Relaxed structures from a DFT study of the aqueous cleavage of the Si-H bond of Si(SiH3)2F-H (a cluster model of silicon) by acid hydrolysis with H3O⁺; 3 further explicit waters

They can include metastable forms and fragments. Learned potentials proposed many of the starting structures.

The reactants' complex (1 F, 16 H, 4 O and 3 Si atoms, charge +1, singlet), relaxed in B3LYP-D4 in a continuum of water:
24
pbc="F F F"
F 1.296 2.703 -1.865
Si 0.26 1.763 -0.972
Si -1.895 2.637 -1.341
Si 0.596 -0.411 -1.814
H 0.738 1.949 0.418
O 0.321 -1.199 2.005
O 2.653 -0.175 1.648
O -1.446 0.333 0.864
O 0.259 -3.473 0.809
H -2.437 3.265 -0.108
H -1.84 3.668 -2.413
H -2.819 1.558 -1.775
H -0.466 -1.345 -1.362
H 1.917 -0.941 -1.385
H 0.574 -0.344 -3.299
H 0.284 -2.108 1.533
H 1.245 -0.784 1.842
H -0.38 -0.598 1.58
H 2.588 0.793 1.585
H 3.026 -0.453 0.795
H -2.165 -0.204 0.491
H -1.877 0.909 1.518
H -0.245 -4.146 1.296
H -0.186 -3.397 -0.051

The products' complex (1 F, 16 H, 4 O and 3 Si atoms, charge +1, singlet), relaxed in B3LYP-D4 in a continuum of water:
24
pbc="F F F"
F -1.1 -0.94 -2.814
Si -0.173 0.011 -1.851
Si 2.05 -0.727 -2.116
Si -0.667 2.245 -2.397
H 2.136 0.671 1.731
O 0.13 -2.15 1.345
O -0.958 -0.541 3.297
O -1.716 1.116 1.627
O -0.688 -0.233 -0.298
H 2.207 -2.076 -1.513
H 2.391 -0.788 -3.561
H 2.965 0.225 -1.437
H 0.15 3.148 -1.547
H -0.345 2.491 -3.826
H -2.11 2.514 -2.161
H 1.093 -2.281 1.346
H -0.25 -3.035 1.219
H -0.503 -1.196 2.711
H -1.416 0.439 2.414
H -0.273 -0.19 3.889
H -2.689 1.143 1.589
H 1.509 0.495 1.339
H -0.362 -1.01 0.242
H -1.381 0.67 0.773

An intermediate (1 F, 16 H, 4 O and 3 Si atoms, charge +1, singlet), relaxed in B3LYP-D4 in a continuum of water:
24
pbc="F F F"
F 1.245 -0.079 2.207
Si -0.309 -0.337 1.485
Si 0.237 -1.966 -0.114
Si -0.784 1.836 0.741
H -0.994 -0.803 2.708
O -3.054 -0.6 -1.932
O -2.486 -0.678 0.707
O 2.038 0.903 -1.353
O 3.25 0.772 0.797
H 1.705 -2.199 -0.166
H -0.43 -3.255 0.213
H -0.22 -1.538 -1.461
H -1.844 2.457 1.58
H -1.261 1.806 -0.665
H 0.428 2.694 0.812
H -2.218 -0.647 -2.425
H -3.444 0.25 -2.194
H 2.413 0.337 -2.049
H -2.91 -1.473 1.066
H -2.709 -0.659 -0.262
H 2.774 0.829 -0.167
H 2.038 1.804 -1.719
H 3.974 0.119 0.757
H 2.561 0.425 1.433
